DFT results

compound	symmetry	case	theory	result
SnPt₃Se₈	P3̄m1	-	r2SCAN-L	N(E) within ~0.4 eV of EF 0.157 states/eV per atom
PdCrO₄	Cmmm	spins parallel	AM05	N(E) within ~0.4 eV of EF 0.456 states/eV per atom; electron spin polarization in an energy window around EF 30.60 %; largest local magnetic moment (spin contribution) 1.178 μ_B
W3C	Pnma	-	optB88-vdW	N(E) within ~0.4 eV of EF 0.453 states/eV per atom
Sc₄SbS₂	Cmcm	-4.5% biaxial strain in the (001) plane	r2SCAN+SOC	N(E) within ~0.4 eV of EF 0.522 states/eV per atom
CuGeSiP₃	P1	Cm order with 71% unlike pairs	r2SCAN meta-GGA	N(E) within ~0.4 eV of EF 0.081 states/eV per atom
PdNi₅Te₆Se₂	R3m	at 0.5 GPa	r2SCAN meta-GGA	N(E) within ~0.4 eV of EF 0.582 states/eV per atom
FeAu2In	Pmmm	+3% uniaxial strain along [100], other dimensions held	HSE06 hybrid DFT	N(E) within ~0.4 eV of EF 0.300 states/eV per atom; largest local magnetic moment (spin contribution) 3.354 μ_B; energy difference ΔE with respect to the unstrained lattice 6.604 meV/atom; σ (uniaxial, tension positive) 3.822 GPa
ScNbZr₂Ti₄As₄	Amm2	-	HSEsol	N(E) within ~0.4 eV of EF 0.437 states/eV per atom